Computed values

When a vacancy of Ga next to interstitial H in InGaZnO4 (P2/m) (Ga and Zn ordered in rows, charge -1, spin 1/2, about C1 symmetry) is calculated with r2SCAN on HSE06 geometries (remark: this charge is never the stable one), the net spin magnetization summed over all Ga sites is -0.01 electrons, the net spin magnetization summed over all H sites is 0.00 electrons, the net spin magnetization summed over all In sites is 0.00 electrons, the net spin magnetization summed over all O sites is 0.95 electrons and the net spin magnetization summed over all Zn sites is 0.06 electrons. When a nitrogen vacancy (V_N) in GaN (charge state 0, total spin 1/2, point group approx. Cs) is calculated with DD-PBE0 on HSE06 geometries, the net spin magnetization summed over all Ga sites is 0.65 electrons and the net spin magnetization summed over all N sites is 0.35 electrons. We ran DD-PBE0 on HSE06 geometries on interstitial O next to interstitial O in beta-Ga2O3 (C2/m) (charge -1, spin 1/2, about Ci symmetry) (remark: this charge is never the stable one) and found that its net spin magnetization summed over all Ga sites is -0.01 electrons and its net spin magnetization summed over all O sites is 1.01 electrons.